Simulation summary

1. bare monoclinic HfO2(001) substrate, ordered monolayer of the carboxylic acid C9H18O2 (R-COOH → RCOO* + H*, R = octyl, H* on a surface anion), 2.53 molecules per nm², 2 per cell: BEEF-vdW on rev-vdW-DF2 geometries (remark: this kind of calculation missed its lab check; such changes were mostly too negative; includes a rearrangement of the surface) work function change upon coating (vacuum level shift, no band bending) -1.55 eV
2. clean tungsten (110) surface, ordered monolayer of the alcohol C12H26O (R-OH → RO* + ½ H2, R = dodecyl), 3.54 molecules per nm², 1 per cell: optB88-vdW on rev-vdW-DF2 geometries (remark: this kind of calculation missed its lab check; such changes were mostly too negative; noisy by about 0.05 eV) change in work function after coating (Δφ) -2.09 eV
3. Si(111), with one H on each top Si atom, ordered monolayer of the alkene C6H12 (Si-H* + R-CH=CH2 → Si-CH2CH2R*, R = butyl), 3.91 molecules per nm², 2 per cell: r2SCAN+rVV10 on rev-vdW-DF2 geometries (remark: this kind of calculation missed its lab check; such changes were mostly too negative) work function change upon coating (vacuum level shift, no band bending) -0.73 eV
4. clean copper (100) surface, ordered monolayer of the phosphonic acid C2H7O3P (R-PO(OH)2 → RPO3H* + ½ H2, R = ethyl), 5.26 molecules per nm², 2 per cell: BEEF-vdW on rev-vdW-DF2 geometries (remark: this kind of calculation missed its lab check; such changes were mostly too negative; a proton has passed between the heads, so the equation gives their average form) change in work function after coating (Δφ) -0.71 eV
5. bare Mo(110), ordered monolayer of the phosphonic acid C8H19O3P (R-PO(OH)2 → RPO3* + H2, R = octyl), 4.09 molecules per nm², 2 per cell: optB88-vdW on rev-vdW-DF2 geometries (remark: this kind of calculation missed its lab check; such changes were mostly too negative; noisy by about 0.05 eV) change in work function after coating (Δφ) -1.28 eV
6. bare TiN(100) surface, ordered monolayer of the phosphonic acid C8H19O3P (R-PO(OH)2 → RPO3* + H2, R = octyl), 4.48 molecules per nm², 2 per cell: BEEF-vdW on rev-vdW-DF2 geometries (remark: this kind of calculation missed its lab check; such changes were mostly too negative) change in work function after coating (Δφ) 1.97 eV
7. bare Pt(111), ordered monolayer of the thiol C12H10S (R-SH → RS* + ½ H2, R = biphenyl-4-yl), 4.28 molecules per nm², 2 per cell: optB88-vdW on rev-vdW-DF2 geometries (remark: this kind of calculation missed its lab check; such changes were mostly too negative; noisy by about 0.05 eV) change in work function after coating (Δφ) -2.22 eV
8. adsorbate-free anatase TiO2(101), ordered monolayer of the thiol C2H6S (R-SH → RS* + H*, R = ethyl, H* on a surface anion), 3.45 molecules per nm², 2 per cell: r2SCAN+rVV10 on rev-vdW-DF2 geometries (remark: this kind of calculation missed its lab check; such changes were mostly too negative; protons moved, so the layer isn't quite the equation's product) work function change upon coating (vacuum level shift, no band bending) -1.60 eV
9. clean silver (111) surface, ordered monolayer of the phosphonic acid C10H6F17O3P (R-PO(OH)2 → RPO3H* + ½ H2, R = 1H,1H,2H,2H-perfluorodecyl), 3.47 molecules per nm², 1 per cell: optB88-vdW on rev-vdW-DF2 geometries (remark: this kind of calculation missed its lab check; such changes were mostly too negative; noisy by about 0.05 eV) change in work function after coating (Δφ) 1.22 eV
10. bare GaN(10-10) surface, ordered monolayer of the thiol C18H38S (R-SH → RS* + H*, R = octadecyl, H* on a surface anion), 4.06 molecules per nm², 2 per cell: rev-vdW-DF2 (remark: this kind of calculation missed its lab check; such changes were mostly too negative) work function change upon coating (vacuum level shift, no band bending) -0.87 eV
11. bare rutile SnO2(110), ordered monolayer of the thiol C18H38S (R-SH → RS* + H*, R = octadecyl, H* on a surface anion), 4.66 molecules per nm², 2 per cell: rev-vdW-DF2 (remark: this kind of calculation missed its lab check; sensitive to the slab's thickness; such changes were mostly too negative; the slab's gap closes, so charge may pass between its sides) work function change upon coating (vacuum level shift, no band bending) -2.40 eV
12. bare wurtzite ZnO(10-10), ordered monolayer of the thiol C4H10S (R-SH → RS* + H*, R = butyl, H* on a surface anion), 2.98 molecules per nm², 1 per cell: BEEF-vdW on rev-vdW-DF2 geometries (remark: this kind of calculation missed its lab check; such changes were mostly too negative) work function change upon coating (vacuum level shift, no band bending) -1.43 eV
13. SiO2(0001) (α-quartz, 9.7 geminal SiOH/nm²), ordered monolayer of the aminosilane C16H34F3NSi (O-H* + R-SiMe2(NMe2) → O-SiMe2R* + HNMe2, R = 12,12,12-trifluorododecyl), 3.25 molecules per nm², 2 per cell: BEEF-vdW on rev-vdW-DF2 geometries (remark: this kind of calculation missed its lab check; such changes were mostly too negative) work function change upon coating (vacuum level shift, no band bending) 0.29 eV
14. bare Cu2O(111) surface, ordered monolayer of the thiol C6H6S (R-SH → RS* + H*, R = phenyl, H* on a surface anion), 3.23 molecules per nm², 1 per cell: r2SCAN+rVV10 on rev-vdW-DF2 geometries (remark: this kind of calculation missed its lab check; such changes were mostly too negative; a non-stoichiometric surface may be more stable; includes a rearrangement of the surface) work function change upon coating (vacuum level shift, no band bending) -1.22 eV
15. clean ruthenium (0001) surface, ordered monolayer of the carboxylic acid C9H18O2 (R-COOH → RCOO* + ½ H2, R = octyl), 5.29 molecules per nm², 1 per cell: rev-vdW-DF2 (remark: this kind of calculation missed its lab check; such changes were mostly too negative) change in work function after coating (Δφ) -1.84 eV
16. bare monoclinic ZrO2(-111), ordered monolayer of the carboxylic acid C3H6O2 (R-COOH → RCOO* + H*, R = ethyl, H* on a surface anion), 2.25 molecules per nm², 1 per cell: rev-vdW-DF2 (remark: this kind of calculation missed its lab check; such changes were mostly too negative) work function change upon coating (vacuum level shift, no band bending) -1.47 eV